Within RPBE ΔSCF on r²SCAN+rVV10 geometries, a surface Co atom (bonded to H and 9 Co, and to O of the adsorbate; 0.1 Å above the adsorbate-free surface's top heavy atom) beside the adsorbed product of the step H2O → OH* + H* (H2O dissociates at a bond to H) on clean Co(0001) (1.19 nm⁻² coverage) (remark: the product may have lower forms; about the mean of a spin-split line) is found to have a ΔEB(Co 2p3/2) relative to the substrate line of -0.16 eV.